Computed values

Task: estimate the MGGAC result for rhombohedral V$_{3}$W$_{3}$RhGa (#146).
Answer: density of states within about 0.2 eV of the Fermi level 1.214 states/eV per atom

Q: What does HSE06 give for A15 niobium-tin (#223) (+1.6% [001] uniaxial strain)?
A: The density of states within about 0.2 eV of the Fermi level is 0.832 states/eV per atom, the energy relative to the unstrained cell is -6.297 meV/atom and the uniaxial stress, positive in tension is 0.292 GPa.

Task: estimate the GGA-PBEsol result for cubic K$_{2}$ZrTaN$_{6}$ (#225).
Answer: density of states within about 0.2 eV of the Fermi level 1.183 states/eV per atom, elastic constant C11 301.5 GPa, elastic constant C12 40.09 GPa and elastic constant C44 -4.41 GPa

Task: estimate the optB88-vdW result for cubic VWFe$_{4}$ (#216) (remark: doubtful).
Answer: density of states within about 0.2 eV of the Fermi level 1.477 states/eV per atom, spin polarisation near the Fermi level -10.89 % and largest spin moment on one atom 1.467 μB